Compound  Symmetry  Theory  Result
HfNPdTi2  P4/mmm  r2SCAN  interband ε2 (0.5 eV) 35; interband ε2 (0.75 eV) 29; interband ε2 (1 eV) 26; interband ε2 (1.25 eV) 26; interband ε2 (1.5 eV) 26; interband ε2 (2 eV) 17
Au2InRh  P4/mmm  r2SCAN  interband ε2 (0.5 eV) 25; interband ε2 (0.75 eV) 21; interband ε2 (1 eV) 28; interband ε2 (1.25 eV) 27; interband ε2 (1.5 eV) 22; interband ε2 (2 eV) 16
Li2Pt2Zn3Al  P-4m2  r2SCAN  interband ε2 (3 eV) 4.0; interband ε2 (5 eV) 6.0
Ag4Sc3Y  P4/mmm  r2SCAN  interband ε2 (3 eV) 7.5; interband ε2 (5 eV) 5.5
PdTeS  P3m1  r2SCAN+rVV10  interband ε2 (0.5 eV) 61; interband ε2 (0.75 eV) 63; interband ε2 (1 eV) 54; interband ε2 (1.25 eV) 45; interband ε2 (1.5 eV) 43; interband ε2 (2 eV) 30
ZrPdZnAl  F-43m  r2SCAN  interband ε2 (0.5 eV) 0.42; interband ε2 (0.75 eV) 2.1; interband ε2 (1 eV) 10; interband ε2 (1.25 eV) 20; interband ε2 (1.5 eV) 25; interband ε2 (2 eV) 14
Al5LaNiPt  Imm2  r2SCAN  interband ε2 (0.5 eV) 30; interband ε2 (0.75 eV) 34; interband ε2 (1 eV) 29; interband ε2 (1.25 eV) 23; interband ε2 (1.5 eV) 20; interband ε2 (2 eV) 22
La3NSeTe  P21/m  r2SCAN+rVV10  interband ε2 (0.5 eV) 39; interband ε2 (0.75 eV) 25; interband ε2 (1 eV) 11; interband ε2 (1.25 eV) 7.5; interband ε2 (1.5 eV) 5.1; interband ε2 (2 eV) 2.6